According to r2SCAN+rVV10, the reaction Si-O + NH3 → Si-NH2 + H-O of one molecule with one Si-O bond in amorphous TiSi2O6 (at one 1.61 Å bond picked as typical, with the attacked Si bonded to 4 O, and the leaving O to 2 Si at an angle of 134° to the bond) (remark: barely checked against measurements; a learned potential made the glass; other bonds change too; probably about 0.2 eV too low, to judge by coupled cluster on molecules; the search is unsure in glasses with a metal; includes the molecule's move from another atom, where it may react more easily; the attacked bond doesn't fully break) has an activation barrier (from the molecule's lowest state beside the bond) of 2.77 eV. At the HSE06-D3(BJ)//r2SCAN+rVV10 level, the reaction Ge2H6(g) + Cl* → GeH3* + GeH3Cl(g) (exchange with a surface group; the two bonds swap partners) at a surface Ge atom on chlorine-passivated germanium (110) surface (1.36 nm² surface cell) (remark: not checked against measurements; a higher saddle may lie on the way; includes the strain of a crowded layer; other bonds change too; the products lie above the transition state; the saddle covers only a later part of the step) shows an activation barrier (from the adsorbed state) of 0.59 eV, a transition-state energy (relative to the separated reactants) of 0.27 eV and an overall barrier (largest rise from any state to a later one, desorption included) of 0.59 eV. At the RPBE//r2SCAN+rVV10 level, the etch step (*Ge)2(*SiH)Ge• + CHF3(g) → (*Ge)2(*SiH)GeF + CHF2(g) (the dangling bond taking F from CHF3) on Si0.5Ge0.5(100)(2×1) with two H per dimer (one on each atom) (1.22 nm² surface cell) (remark: r2SCAN+rVV10 missed its lab check on barriers; one random arrangement of the alloy; semilocal DFT tends to lower or remove radicals' barriers) shows an activation barrier (from the adsorbed state) of 1.21 eV, a transition-state energy (relative to the separated reactants) of 1.36 eV, a reverse barrier (from the adsorbed products) of 0.56 eV and an overall barrier (largest rise from any state to a later one, desorption included) of 1.36 eV. According to r2SCAN+rVV10, the ligand transfer O* + SOF2 → O-SOF* + F*, which hands F to a top Si atom (originally bonded to 4 O) on amorphous SiO2 containing 1.4 free OH per nm² (1.45 nm² surface cell) (remark: not checked against measurements; one patch of a glass that a learned potential made; the site is in a strained three-membered ring; the surface is metastable, as it has a lower form) has an activation barrier (from the adsorbed state) of 1.26 eV, a transition-state energy (relative to the separated reactants) of 0.77 eV, a reverse barrier of 2.74 eV and an overall barrier (largest rise from any state to a later one) of 1.26 eV. At the HSE06-D3(BJ)//r2SCAN+rVV10 level, the etch step *GaBr + HBr(g) → *GaBr-Br + H (on 1 P), where Br is shared with Ga (HBr splitting its H-Br bond; once the site has reacted with 1 HBr) on (110)-oriented GaP with a clean surface (1.25 nm² surface cell) (remark: not checked against measurements; a barrierless path may exist; a higher saddle may lie on the way; the saddle covers only a later part of the step) shows an activation barrier (from the start of the path) of 1.12 eV and a transition-state energy (relative to the separated reactants) of -0.76 eV. According to RPBE//r2SCAN+rVV10, the ligand transfer O* + TaF5 → O-TaF4* + F*, which hands F to a top Hf atom (originally bonded to 6 O) on unmodified (-111) face of monoclinic-phase HfO2 (1.31 nm² surface cell) (remark: not checked against measurements; a higher saddle may lie on the way) has an activation barrier (from the adsorbed state) of 1.06 eV, a transition-state energy (relative to the separated reactants) of -0.74 eV and a reverse barrier of 0.52 eV. At the rev-vdW-DF2//r2SCAN+rVV10 level, the etch step (*N)2Si(OH)2 + H2O(g) + H2O(g) → (*N)Si(OH)3 + *NH + H2O(g) (H2O breaking the Si-N back bond, with a second H2O as the proton's relay; once the site has reacted with 1 H2O) on amorphous Si3N4 with NH2 and NH surface densities of 4.3 and 4.3 nm⁻² (Si site with initial bond lengths Si-O 1.63, 1.66 Å and Si-N 1.75, 1.79 Å, breaking the 1.75 Å bond, 1.16 nm² cell) (remark: r2SCAN+rVV10 missed its lab check on barriers; its edge-sharing tetrahedra may be unusually reactive; one patch of a glass that a learned potential made; one site of one small amorphous model; the surface is metastable, as it has a lower form) shows an activation barrier (from the adsorbed state) of 1.78 eV, a transition-state energy (relative to the separated reactants) of 0.60 eV and a reverse barrier (from the adsorbed products) of 0.39 eV. At the ωB97M-V//r2SCAN+rVV10 level, the etch step (*C)2(*CH)CH + H(g) → (*C)(*CH)CH2 + *C• (H• breaking the C-C back bond) on diamond(100)-(2×1), with one H on each dimer atom (1.01 nm² cell) (remark: r2SCAN+rVV10 missed its lab check on barriers; semilocal DFT tends to lower or remove radicals' barriers) shows an activation barrier (from the adsorbed state) of 1.79 eV, a transition-state energy (relative to the separated reactants) of 1.86 eV, a reverse barrier of 1.10 eV and an overall barrier (largest rise from any state to a later one) of 1.86 eV. At the RPBE//r2SCAN+rVV10 level, the ligand transfer F* + GeCl4 → Cl* + GeFCl3, which hands Cl to a top La atom (originally bonded to 9 F) on (0001)-oriented LaF3 surface (1.33 nm² surface cell) (remark: r2SCAN+rVV10 missed its lab check on barriers; other bonds change too; the saddle may be that of another motion) shows an activation barrier (from the start of the path) of 0.62 eV, a transition-state energy (relative to the separated reactants) of 0.97 eV, a reverse barrier (from an intermediate) of 0.43 eV and an overall barrier (largest rise from any state to a later one, desorption included) of 0.97 eV. According to HSE06-D3(BJ)//r2SCAN+rVV10 with a ωB97M-V cluster correction, the etch step (*Si)3CH + HF(g) → (*Si)3CF + H2(g) (HF replacing H) on 4H-SiC(000-1), with one H on each top C atom (0.98 nm² cell) (remark: r2SCAN+rVV10 missed its lab check on barriers; on the hexagonally stacked one of this polytype's two terraces) has an activation barrier (from the adsorbed state) of 4.34 eV, a transition-state energy (relative to the separated reactants) of 4.16 eV and a reverse barrier (from the adsorbed products) of 2.75 eV. At the ωB97M-V//r2SCAN+rVV10 level, the reaction CH3* + H* → CH4(g) (recombinative desorption) at two top atoms that face each other across a trough (Al-CH3 and Sb-H) on otherwise clean AlSb(110) surface (1.61 nm² surface cell) (remark: r2SCAN+rVV10 missed its lab check on barriers) shows an activation barrier of 1.36 eV and a reverse barrier (from the adsorbed products) of 2.04 eV. At the rev-vdW-DF2//r2SCAN+rVV10 level, the ligand transfer F* + In(CH3)3 → CH3* + InF(CH3)2, which hands CH3 to a top Al atom (originally bonded to 5 F) on fivefold-coordinated site on the α-AlF3 (01-12) surface (1.92 nm² surface cell) (remark: r2SCAN+rVV10 missed its lab check on barriers; a lower path may exist) shows an activation barrier (from the adsorbed state) of 0.57 eV, a transition-state energy (relative to the separated reactants) of -1.02 eV, a reverse barrier (from the adsorbed products) of -0.01 eV and an overall barrier (largest rise from any state to a later one, desorption included) of 2.98 eV. According to r2SCAN+rVV10, the reaction O-H* + Hf(NEtMe)4 → O-Hf(NEtMe)3* + HNEtMe (first ligand exchange) on a-Ta2O5 surface with an areal OH density of 4.7 × 10¹⁴ cm⁻² (1.27 nm² supercell) (remark: this method missed its lab check on barriers; no saddle was found; one patch of a glass that a learned potential made) has an activation barrier (from the start of the path) of 0.00 eV and an overall barrier (largest rise from any state to a later one, desorption included) of 0.90 eV. According to HSE06-D3(BJ)//r2SCAN+rVV10, the etch step (*NH)2(*O)SiF + HF(g) → (*NH)2SiF2 + *OH (HF breaking the Si-O back bond) on a-Si2N2O (1.7 NH2 nm⁻², 3.4 OH nm⁻², 3.4 NH nm⁻²) (1.18 nm² cell, at the silicon atom that initially has bonds of 1.59 Å to fluorine, 1.64 Å to oxygen and 1.69 and 1.71 Å to nitrogen and loses the 1.64 Å bond) (remark: r2SCAN+rVV10 missed its lab check on barriers; a higher saddle may lie on the way; its edge-sharing tetrahedra may be unusually reactive; one patch of a glass that a learned potential made; one site of one small amorphous model; the surface is metastable, as it has a lower form) has an activation barrier (from the adsorbed state) of 1.95 eV. At the rev-vdW-DF2 on r2SCAN+rVV10 geometries level, the reaction Hf-O + NH3 → Hf-NH2 + H-O of one molecule with one Hf-O bond in La2Hf2O7 in non-crystalline form (single typical site, bond length 2.02 Å, target Hf coordination: 6 O, leaving O coordination: 2 Hf and 1 La, angles to the bond at O: 104°, 138°) (remark: barely checked against measurements; a learned potential made the glass; other bonds change too; probably about 0.2 eV too low, to judge by coupled cluster on molecules; the search is unsure in glasses with a metal; includes the molecule's move from another atom, where it may react more easily; the attacked bond doesn't fully break) shows an activation barrier (from the molecule's lowest state beside the bond) of 1.07 eV. According to HSE06-D3(BJ)//r2SCAN+rVV10, the etch step *Ge + *OH + HBr(g) → *Ge-Br + H2O(g) (HBr turning OH into H2O; once the site has reacted with 1 HBr) on clean rutile GeO2(110) surface (1.07 nm² surface cell) (remark: not checked against measurements; sensitive to the slab's thickness) has an activation barrier (from the adsorbed state) of 0.08 eV, a transition-state energy (relative to the separated reactants) of -0.54 eV and a reverse barrier (from the adsorbed products) of 0.26 eV.